{"formula": "stannite SnHgCu2S4", "case": "Hg antisite on the Cu site, at the chemical potential limit most favorable to the defect", "xc": "r2SCAN with HSE06 band edges", "energy of formation for net charge +1 with the electron chemical potential at the VBM [eV]": -0.18, "energy of formation for net charge 0 with the electron chemical potential at the VBM [eV]": 0.50}